{"compound": "O2 molecule at an interstitial site in amorphous InGaZnO with an In:Ga:Zn ratio of 1:3:2", "method": "HSE06", "remark": "a learned potential made the glass; not checked against measurements; it may sooner change its charge at most sites; a lower hop is often missed; one hop doesn't show how mobile it is; the sites that gave a value needn't be typical", "scatter (one standard deviation) among sites beside voids of the barrier for the easiest single jump of O2 to another position in charge state 0 [eV]": 1.25}
{"compound": "an interstitial N2 molecule in amorphous In-Ga-Zn oxide (In:Ga:Zn = 1:2:1)", "method": "HISS", "remark": "a learned potential made the glass; not checked against measurements; a lower hop is often missed; one hop doesn't show how mobile it is", "scatter (one standard deviation) among sites beside voids of the barrier for the easiest single jump of N2 to another position in charge state 0 [eV]": 1.01}